compound  space group  case  method  result
RbPSe2  Imm2, No. 44  -  the Bethe-Salpeter equation (on r²SCAN's bands)  lowest singlet exciton binding energy from the Bethe–Salpeter equation 2.189 eV; energy of the first bright exciton relative to the lowest singlet exciton 1244 meV; first bright exciton's total oscillator strength 0.73 per nm³; oscillator strength of the first bright exciton along its strongest polarization direction 2.2 per nm³; singlet–triplet exchange splitting of the lowest exciton 594.2 meV
TiK2OS2  C2/c, No. 15  -  the Bethe-Salpeter equation (on r²SCAN's bands)  lowest singlet exciton binding energy from the Bethe–Salpeter equation 0.830 eV; energy of the first bright exciton relative to the lowest singlet exciton 0.000 meV; energy of the first non-dark singlet exciton relative to the lowest singlet 0.000 meV; first bright exciton's total oscillator strength 1.14 per nm³; oscillator strength of the first bright exciton along its strongest polarization direction 3.4 per nm³; singlet–triplet exchange splitting of the lowest exciton 107.3 meV
CsAs4O6Br  P6/mmm, No. 191  -  the Bethe-Salpeter equation (on r²SCAN's bands)  lowest singlet exciton binding energy from the Bethe–Salpeter equation 0.764 eV; energy of the first bright exciton relative to the lowest singlet exciton 0.000 meV; energy of the first non-dark singlet exciton relative to the lowest singlet 0.000 meV; first bright exciton's total oscillator strength 6.07 per nm³; oscillator strength of the first bright exciton along its strongest polarization direction 9.1 per nm³; singlet–triplet exchange splitting of the lowest exciton 446.6 meV
vacancy-ordered double perovskite cesium tellurium chloride  -  -  the Bethe-Salpeter equation (on r²SCAN's bands)  lowest singlet exciton binding energy from the Bethe–Salpeter equation 0.845 eV; energy of the first bright exciton relative to the lowest singlet exciton 0.000 meV; first bright exciton's total oscillator strength 1.40 per nm³; singlet–triplet exchange splitting of the lowest exciton 1052.9 meV
YSc3B4O12  R32, No. 155  gap: G0W0  the Bethe-Salpeter equation (on r²SCAN's bands)  lowest singlet exciton binding energy from the Bethe–Salpeter equation 1.352 eV; energy of the first bright exciton relative to the lowest singlet exciton 90 meV; energy of the first non-dark singlet exciton relative to the lowest singlet 0.000 meV; first bright exciton's total oscillator strength 0.37 per nm³; oscillator strength of the first bright exciton along its strongest polarization direction 0.6 per nm³; singlet–triplet exchange splitting of the lowest exciton 58.3 meV
GaCsO2  I-42d, No. 122  -  the Bethe-Salpeter equation (on r²SCAN's bands)  lowest singlet exciton binding energy from the Bethe–Salpeter equation 0.476 eV; singlet–triplet exchange splitting of the lowest exciton 182.1 meV
TaCsO2F2  P-62m, No. 189  -  the Bethe-Salpeter equation (on r²SCAN's bands)  lowest singlet exciton binding energy from the Bethe–Salpeter equation 1.406 eV; energy of the first non-dark singlet exciton relative to the lowest singlet 21 meV; singlet–triplet exchange splitting of the lowest exciton 79.0 meV
NaRbO  P4/nmm, No. 129  -  the Bethe-Salpeter equation (on r²SCAN's bands)  lowest singlet exciton binding energy from the Bethe–Salpeter equation 0.515 eV; energy of the first bright exciton relative to the lowest singlet exciton 0.000 meV; first bright exciton's total oscillator strength 1.82 per nm³; singlet–triplet exchange splitting of the lowest exciton 76.7 meV
MgSrH4  Cmc2_1, No. 36  -  the Bethe-Salpeter equation (on r²SCAN's bands)  lowest singlet exciton binding energy from the Bethe–Salpeter equation 0.641 eV; energy of the first bright exciton relative to the lowest singlet exciton 0.000 meV; energy of the first non-dark singlet exciton relative to the lowest singlet 0.000 meV; first bright exciton's total oscillator strength 0.16 per nm³; oscillator strength of the first bright exciton along its strongest polarization direction 0.5 per nm³; singlet–triplet exchange splitting of the lowest exciton 147.6 meV
Cs2LiTl2Cl5  I-4m2  -  the Bethe-Salpeter equation (on r²SCAN's bands)  lowest singlet exciton binding energy from the Bethe–Salpeter equation 0.502 eV; energy of the first bright exciton relative to the lowest singlet exciton 0.000 meV; first bright exciton's total oscillator strength 1.39 per nm³; singlet–triplet exchange splitting of the lowest exciton 188.0 meV
Sr2AtBrF2  P4mm, No. 99  -  the Bethe-Salpeter equation (on r²SCAN's bands)  lowest singlet exciton binding energy from the Bethe–Salpeter equation 0.393 eV; energy of the first bright exciton relative to the lowest singlet exciton 0.000 meV; first bright exciton's total oscillator strength 1.82 per nm³; oscillator strength of the first bright exciton along its strongest polarization direction 2.7 per nm³
ScCl3  R-3  -  the Bethe-Salpeter equation (on r²SCAN's bands)  lowest singlet exciton binding energy from the Bethe–Salpeter equation 1.520 eV; energy of the first bright exciton relative to the lowest singlet exciton 146 meV; energy of the first non-dark singlet exciton relative to the lowest singlet 16 meV; first bright exciton's total oscillator strength 2.66 per nm³; oscillator strength of the first bright exciton along its strongest polarization direction 4.0 per nm³; singlet–triplet exchange splitting of the lowest exciton 54.1 meV
GaHg3OF7  P3m1, No. 156  -  the Bethe-Salpeter equation (on r²SCAN's bands)  lowest singlet exciton binding energy from the Bethe–Salpeter equation 0.917 eV; energy of the first bright exciton relative to the lowest singlet exciton 0.000 meV; first bright exciton's total oscillator strength 0.44 per nm³; oscillator strength of the first bright exciton along its strongest polarization direction 0.7 per nm³; singlet–triplet exchange splitting of the lowest exciton 359.6 meV
AgBa2F7  P-1, No. 2  -  the Bethe-Salpeter equation (on r²SCAN's bands)  lowest singlet exciton binding energy from the Bethe–Salpeter equation 2.070 eV; energy of the first bright exciton relative to the lowest singlet exciton 1000 meV; energy of the first non-dark singlet exciton relative to the lowest singlet 1000 meV; first bright exciton's total oscillator strength 0.22 per nm³; oscillator strength of the first bright exciton along its strongest polarization direction 0.7 per nm³; singlet–triplet exchange splitting of the lowest exciton 432.2 meV
CrAgRbO4  P-3m1, No. 164  -  the Bethe-Salpeter equation (on r²SCAN's bands)  lowest singlet exciton binding energy from the Bethe–Salpeter equation 1.289 eV; energy of the first bright exciton relative to the lowest singlet exciton 96 meV; energy of the first non-dark singlet exciton relative to the lowest singlet 96 meV; first bright exciton's total oscillator strength 0.19 per nm³; oscillator strength of the first bright exciton along its strongest polarization direction 0.3 per nm³; singlet–triplet exchange splitting of the lowest exciton 321.7 meV
Na2O2  P4/mbm  -  the Bethe-Salpeter equation (on r²SCAN's bands)  lowest singlet exciton binding energy from the Bethe–Salpeter equation 2.649 eV; singlet–triplet exchange splitting of the lowest exciton 1044.8 meV
KNaBr2  R-3m  -  the Bethe-Salpeter equation (on r²SCAN's bands)  lowest singlet exciton binding energy from the Bethe–Salpeter equation 0.783 eV; energy of the first bright exciton relative to the lowest singlet exciton 0.000 meV; energy of the first non-dark singlet exciton relative to the lowest singlet 0.000 meV
sulphur dioxide (SO2)  Aea2, No. 41  -  the Bethe-Salpeter equation (on r²SCAN's bands)  lowest singlet exciton binding energy from the Bethe–Salpeter equation 3.408 eV; energy of the first bright exciton relative to the lowest singlet exciton 0.000 meV; singlet–triplet exchange splitting of the lowest exciton 1164.5 meV
Rb2SbF5  Cmcm  gap: G0W0  the Bethe-Salpeter equation (on r²SCAN's bands)  lowest singlet exciton binding energy from the Bethe–Salpeter equation 1.903 eV; energy of the first bright exciton relative to the lowest singlet exciton 0.000 meV; energy of the first non-dark singlet exciton relative to the lowest singlet 0.000 meV; first bright exciton's total oscillator strength 2.54 per nm³; oscillator strength of the first bright exciton along its strongest polarization direction 7.6 per nm³; singlet–triplet exchange splitting of the lowest exciton 1181.2 meV
BeHg2BiF7  P1, No. 1  -  the Bethe-Salpeter equation (on r²SCAN's bands)  lowest singlet exciton binding energy from the Bethe–Salpeter equation 0.940 eV; energy of the first bright exciton relative to the lowest singlet exciton 0.000 meV; energy of the first non-dark singlet exciton relative to the lowest singlet 0.000 meV; first bright exciton's total oscillator strength 3.52 per nm³; oscillator strength of the first bright exciton along its strongest polarization direction 10.6 per nm³; singlet–triplet exchange splitting of the lowest exciton 994.5 meV
HgF2  P63mc  -  the Bethe-Salpeter equation (on r²SCAN's bands)  lowest singlet exciton binding energy from the Bethe–Salpeter equation 0.405 eV; singlet–triplet exchange splitting of the lowest exciton 70.4 meV
BaMgH4  Cmcm  -  the Bethe-Salpeter equation (on r²SCAN's bands)  lowest singlet exciton binding energy from the Bethe–Salpeter equation 0.405 eV
palladium tetrafluoride (PdF4)  Fdd2, No. 43  gap: G0W0  the Bethe-Salpeter equation (on r²SCAN's bands)  lowest singlet exciton binding energy from the Bethe–Salpeter equation 1.763 eV; splitting between the lowest singlet exciton and the first bright exciton 184 meV; energy of the first non-dark singlet exciton relative to the lowest singlet 158 meV; first bright exciton's total oscillator strength 0.11 per nm³; oscillator strength of the first bright exciton along its strongest polarization direction 0.3 per nm³; singlet–triplet exchange splitting of the lowest exciton 452.9 meV
In2TeCl6  Fm-3m, No. 225  -  the Bethe-Salpeter equation (on r²SCAN's bands)  lowest singlet exciton binding energy from the Bethe–Salpeter equation 0.357 eV; energy of the first bright exciton relative to the lowest singlet exciton 0.000 meV; first bright exciton's total oscillator strength 1.25 per nm³; singlet–triplet exchange splitting of the lowest exciton 818.2 meV
RbAuO2  Cmcm  -  the Bethe-Salpeter equation (on r²SCAN's bands)  lowest singlet exciton binding energy from the Bethe–Salpeter equation 2.157 eV; energy of the first non-dark singlet exciton relative to the lowest singlet 760 meV; singlet–triplet exchange splitting of the lowest exciton 447.0 meV
InLiCs2F6  Fm-3m, No. 225  gap: HSE06  the Bethe-Salpeter equation (on r²SCAN's bands)  lowest singlet exciton binding energy from the Bethe–Salpeter equation 1.993 eV; energy of the first bright exciton relative to the lowest singlet exciton 207 meV; first bright exciton's total oscillator strength 5.00 per nm³; oscillator strength of the first bright exciton along its strongest polarization direction 5.0 per nm³; singlet–triplet exchange splitting of the lowest exciton 425.3 meV
GaHF2  I4mm, No. 107  -  the Bethe-Salpeter equation (on r²SCAN's bands)  lowest singlet exciton binding energy from the Bethe–Salpeter equation 1.200 eV; energy of the first bright exciton relative to the lowest singlet exciton 0.000 meV; first bright exciton's total oscillator strength 1.97 per nm³; oscillator strength of the first bright exciton along its strongest polarization direction 5.9 per nm³; singlet–triplet exchange splitting of the lowest exciton 861.3 meV
KCl3·2H2O  P-1  gap: HSE06  the Bethe-Salpeter equation (on r²SCAN's bands)  lowest singlet exciton binding energy from the Bethe–Salpeter equation 2.401 eV; energy of the first bright exciton relative to the lowest singlet exciton 1182 meV; first bright exciton's total oscillator strength 0.15 per nm³; oscillator strength of the first bright exciton along its strongest polarization direction 0.5 per nm³; singlet–triplet exchange splitting of the lowest exciton 605.9 meV
GaBrCl  C2/m, No. 12  -  the Bethe-Salpeter equation (on r²SCAN's bands)  lowest singlet exciton binding energy from the Bethe–Salpeter equation 0.793 eV; energy of the first bright exciton relative to the lowest singlet exciton 0.000 meV; first bright exciton's total oscillator strength 3.42 per nm³; oscillator strength of the first bright exciton along its strongest polarization direction 10.3 per nm³; singlet–triplet exchange splitting of the lowest exciton 450.8 meV
Hg3Ga2S2Br4  Pnnm  -  the Bethe-Salpeter equation (on r²SCAN's bands)  lowest singlet exciton binding energy from the Bethe–Salpeter equation 0.323 eV; energy of the first bright exciton relative to the lowest singlet exciton 0.000 meV; energy of the first non-dark singlet exciton relative to the lowest singlet 0.000 meV; singlet–triplet exchange splitting of the lowest exciton 564.5 meV
molybdenum dibromide dioxide (MoO2Br2)  Cc, No. 9  -  the Bethe-Salpeter equation (on r²SCAN's bands)  lowest singlet exciton binding energy from the Bethe–Salpeter equation 0.512 eV; singlet–triplet exchange splitting of the lowest exciton 368.5 meV
Ga2BAs3O12  I-4, No. 82  gap: G0W0  the Bethe-Salpeter equation (on r²SCAN's bands)  lowest singlet exciton binding energy from the Bethe–Salpeter equation 1.142 eV; energy of the first bright exciton relative to the lowest singlet exciton 93 meV; energy of the first non-dark singlet exciton relative to the lowest singlet 0.000 meV; first bright exciton's total oscillator strength 0.31 per nm³; oscillator strength of the first bright exciton along its strongest polarization direction 0.5 per nm³; singlet–triplet exchange splitting of the lowest exciton 386.6 meV